Calculated properties

| Compound | Symmetry | Functional | Remark | Energy of formation [eV per atom] | observed |
|---|---|---|---|---|---|
| TiO2 (titanium(IV) oxide) | Pnma, #62 | MACE-MPA-0+D3(BJ) (machine-learned potential) | - | -3.15 | TiO2 (phase not stated): formation enthalpy -944.7 kJ/mol (298 K) |
| Ge2N2O | Cmc21, #36 | SevenNet-0 (machine-learned potential) | - | -0.59 | - |
| ordered WNbS3.5Se0.5 | Pm, #6 | r2SCAN+D3(BJ) | - | -1.07 | - |
| ordered SnZr0.5Ti0.5O3 | Amm2, #38 | DFT (PBE) | - | -2.37 | - |
| YAg3C | Pm-3m, #221 | DFT (PBEsol) | - | 0.53 | - |
| disodium sulfate (V) | - | DFT (PBE) | - | -1.83 | formation enthalpy -330.9 kcal/mol (V, 298 K) |
| MnCuTe2 | P-3m1 | r2SCAN meta-GGA | doubtful: it includes the strain energy of another functional's geometry | -0.26 | - |
| W3SnS6Se2 | Pm | DFT-LDA | doubtful: it includes the strain energy of another functional's geometry | -0.59 | - |
| IrNiSi | F-43m | DFT (PBE) | - | 0.01 | - |
| TiCr3N4 | Pm-3m | AM05 | - | -0.74 | - |
| Mo3Ru3P2 | Pm, #6 | PET-OMat-S (machine-learned potential) | - | -0.15 | - |
| PtNi2 | P-3m1, #164 | SevenNet-l3i5 (machine-learned potential) | - | 0.01 | - |